Computed values

Q: What does hybrid DFT (HSE06) give for a neutral Li interstitial in CdZn3S3Se (Amm2) (32-atom cell, from the pure elements) (remark: doubtful: it includes the strain energy of another functional's geometry)?
A: The formation enthalpy is 0.83 eV.